DFT results

Q: What does hybrid DFT (HSE06) give for Li on Ga's site next to Sn on Ga's site in wurtzite GaN [P63mc] (charge 0, spin 1/2, about C1 symmetry, nucleus: Ga with 4 N at 1.92 to 1.95 Å, 1.95 Å from the atom with the most spin)?
A: The quadrupole coupling eQVzz/h of ⁶⁹Ga is 14.7 MHz, the field-gradient asymmetry η is 0.65, the net spin on the atom (in its Voronoi cell) is -0.004 electrons, the net s spin on the atom (in its PAW sphere) is -0.005 electrons, the net p spin on the atom (in its PAW sphere) is -0.011 electrons and the net d spin on the atom (in its PAW sphere) is 0.010 electrons.